transition-state theory on r2SCAN+rVV10 gives the reaction Hf-N + H2O → Hf-OH + H-N of one molecule with one Hf-N bond in non-crystalline Hf₂Si₂O₅N₂ (at one 2.08 Å bond picked for a low transition state and for a low product, with the attacked Hf bonded to 3 N and 2 O, and the leaving N to 1 Si and 2 Hf at angles of 97° and 117° to the bond) (remark: not checked against measurements; a learned potential made the glass; other bonds change too; the search is unsure in glasses with a metal; the attacked bond doesn't fully break; no tunnelling or back reaction) a decadic logarithm of the rate in s⁻¹, normalised per bond, with the dissolved molecules in equilibrium with 1 bar of gas at 400 °C of 10.2 and a decadic logarithm of the rate in s⁻¹, normalised per bond, with the dissolved molecules in equilibrium with 1 bar of gas at 900 °C of 7.9.

transition-state theory on r2SCAN+rVV10 predicts that the reaction Si-Si + HF → Si-F + H-Si of one molecule with one Si-Si bond in amorphous hydrogenated silicon with 10 at.% hydrogen content (simulated as H₁₂Si₁₀₈) (at one 2.43 Å bond picked for a low product, with the attacked Si bonded to 4 Si, and the leaving Si to 4 Si at angles of 62°, 91° and 119° to the bond) (remark: not checked against measurements; a learned potential made the glass; other bonds change too; some cells of the glass have a lower form; the highest of 2 saddles; no tunnelling or back reaction) has a decadic logarithm of the rate in s⁻¹, normalised per bond, with the dissolved molecules in equilibrium with 1 bar of gas at 400 °C of 4.8 and a decadic logarithm of the rate in s⁻¹, normalised per bond, with the dissolved molecules in equilibrium with 1 bar of gas at 900 °C of 5.4.

transition-state theory on r2SCAN+rVV10 predicts that the reaction Mg-O + H2O → Mg-OH + H-O of one molecule with one Mg-O bond in non-crystalline MgSiO₃ (at one 3.04 Å bond picked as typical, with the attacked Mg bonded to 5 O, and the leaving O to 2 Si at angles of 77° and 149° to the bond) (remark: not checked against measurements; a learned potential made the glass; other bonds change too; may be several orders of magnitude too high; the search is unsure in glasses with a metal; the attacked bond doesn't fully break; counted from a lower form of the glass; no tunnelling or back reaction) has a decadic logarithm of the rate in s⁻¹, normalised per bond, with the dissolved molecules in equilibrium with 1 bar of gas at 25 °C of -17.3.